DFT results

## addition of neutral H2O2 to [RuO(O2)(OH)2(H2O)] yielding [RuO(HO2)(O2)(OH)(H2O)2] in aqueous medium, ligand, in any protonation state: peroxide
ωB97M-V/SMD//B3LYP-D4 with 12 explicit outer waters results
remark: not checked against measurements, and ωB97M-V/SMD's mean absolute error on binding constants is 1.8 log units; a ligand is largely a radical, so the oxidation state is only formal
log K value for the reaction at 25 °C: 1.6
ΔG°_rxn(25 °C): -8.9 kJ mol⁻¹

## solution-phase reaction H4SiO4 + [Hf(OH)6]²⁻ → H2O + [Hf(H3SiO4)(OH)5]²⁻ (solvent: water), ligand, in any protonation state: silicate
PBE0-D3(BJ)/SMD//B3LYP-D4 with 12 explicit outer waters results
remark: not checked against measurements, and ωB97M-V/SMD's mean absolute error on binding constants is 1.8 log units; a structure keeps a stray imaginary mode
log K value for the reaction at 25 °C: 5.4

## solution-phase reaction C2H4O2 + [Hf(OH)6]²⁻ → H2O + [Hf(C2H3O2)(OH)5]²⁻ (solvent: water), ligand, in any protonation state: acetate
ωB97M-V/SMD//B3LYP-D4 with no outer waters results
remark: not checked against measurements, and ωB97M-V/SMD's mean absolute error on binding constants is 8.1 log units
log K value for the reaction at 25 °C: 5.9
ΔG°_rxn(25 °C): -33.9 kJ mol⁻¹

## solution-phase reaction HF + [WO2F2(OH)2]²⁻ → H2O + [WO2F3(OH)]²⁻ (solvent: water)
DLPNO-CCSD(T)/CBS//B3LYP-D4 plus ωB97M-V/SMD solvation with no outer waters results
remark: not checked against measurements, and ωB97M-V/SMD's mean absolute error on binding constants is 8.1 log units
log K value for the reaction at 25 °C: 8.4

## aqueous equilibrium [TiO2Cl(OH)]²⁻ + Cl⁻ + H⁺ ⇌ [TiOCl2(OH)2]²⁻
ωB97M-V/SMD//B3LYP-D4 with no outer waters and a literature proton hydration energy results
remark: not checked against measurements, and ωB97M-V/SMD's mean absolute error on binding constants is 8.1 log units
log K value for the reaction at 25 °C: 16.1
ΔG°_rxn(25 °C): -91.8 kJ mol⁻¹

## aqueous equilibrium [GeF3(OH)2]⁻ + HF ⇌ [GeF4(OH)(H2O)]⁻
ωB97M-V/SMD//B3LYP-D4 with 12 explicit outer waters plus a DLPNO-CCSD(T) correction found without them results
remark: not checked against measurements, and ωB97M-V/SMD's mean absolute error on binding constants is 1.8 log units
log K value for the reaction at 25 °C: 2.9

## the aqueous equilibrium [B(OH)4]⁻ + C6H6O2 ⇌ [B(C6H4O2)(OH)2]⁻ + 2 H2O, ligand, in any protonation state: catecholate
LC-ωPBE-D3(BJ)/SMD//B3LYP-D4 with no outer waters results
remark: not checked against measurements, and ωB97M-V/SMD's mean absolute error on binding constants is 8.1 log units
log K value for the reaction at 25 °C: 7.5

## equilibrium in water between reactants [NbO(OH)4(H2O)]⁻ + H2O2 and products [NbO(O2)(OH)2(H2O)2]⁻ + H2O, ligand, in any protonation state: peroxide
LC-ωPBE-D3(BJ)/SMD//B3LYP-D4 with no outer waters results
remark: not checked against measurements, and ωB97M-V/SMD's mean absolute error on binding constants is 8.1 log units
log K value for the reaction at 25 °C: 5.1

## aqueous-phase addition reaction [MoO4]²⁻ + H3PO4 → [MoO2(PO4)(OH)(H2O)]²⁻, ligand, in any protonation state: phosphate
r2SCAN-D4/SMD//B3LYP-D4 with 12 explicit outer waters results
remark: not checked against measurements, and ωB97M-V/SMD's mean absolute error on binding constants is 1.8 log units
log K value for the reaction at 25 °C: -2.5

## formation of [Sn(HO2)(OH)3(H2O)2] and H2O from [Sn(OH)4(H2O)2] and H2O2 in aqueous solution, ligand, in any protonation state: peroxide
DLPNO-CCSD(T)/CBS//B3LYP-D4 plus ωB97M-V/SMD solvation with no outer waters results
remark: not checked against measurements, and ωB97M-V/SMD's mean absolute error on binding constants is 8.1 log units
log K value for the reaction at 25 °C: -1.3

## aqueous conversion of Hf(OH)4(H2O)2, HSO3⁻ and H⁺ into Hf(SO3)(OH)2(H2O)3 plus H2O, ligand, in any protonation state: sulfite
ωB97M-V/SMD//B3LYP-D4 with no outer waters and a literature proton hydration energy results
remark: not checked against measurements, and ωB97M-V/SMD's mean absolute error on binding constants is 8.1 log units
log K value for the reaction at 25 °C: 8.7
ΔG°_rxn(25 °C): -49.8 kJ mol⁻¹

## solution-phase reaction C6H6O2 + [MoO4]²⁻ → H2O + [MoO3(C6H4O2)]²⁻ (solvent: water), ligand, in any protonation state: catecholate
DLPNO-CCSD(T)/CBS//B3LYP-D4 plus ωB97M-V/SMD solvation with no outer waters results
remark: not checked against measurements, and ωB97M-V/SMD's mean absolute error on binding constants is 8.1 log units
log K value for the reaction at 25 °C: 4.6

## the aqueous equilibrium [Ge(OH)4] + C2H4O2 ⇌ [Ge(C2H3O2)(OH)3(H2O)], ligand, in any protonation state: acetate
PBE0-D3(BJ)/SMD//B3LYP-D4 with 12 explicit outer waters results
remark: not checked against measurements, and ωB97M-V/SMD's mean absolute error on binding constants is 1.8 log units
log K value for the reaction at 25 °C: -2.4

## uptake of one NH2OH molecule by [Ti(OH)4(H2O)2](aq) to produce [Ti(NH2O)(OH)3(H2O)](aq) with loss of 2 H2O, ligand, in any protonation state: hydroxylamine
PBE0-D3(BJ)/SMD//B3LYP-D4 with 12 explicit outer waters results
remark: not checked against measurements, and ωB97M-V/SMD's mean absolute error on binding constants is 1.8 log units
log K value for the reaction at 25 °C: 7.5

## equilibrium in water between reactants [MoOF4(OH)]⁻ + HF and products [MoOF5]⁻ + H2O
r2SCAN-D4/SMD//B3LYP-D4 with no outer waters results
remark: not checked against measurements, and ωB97M-V/SMD's mean absolute error on binding constants is 8.1 log units
log K value for the reaction at 25 °C: 3.1

## formation of [Ta(NO2)(OH)4(H2O)] and H2O from [TaO(OH)3(H2O)2] and HNO2 in aqueous solution, ligand, in any protonation state: nitrite
PBE0-D3(BJ)/SMD//B3LYP-D4 with 12 explicit outer waters results
remark: not checked against measurements, and ωB97M-V/SMD's mean absolute error on binding constants is 1.8 log units
log K value for the reaction at 25 °C: 3.1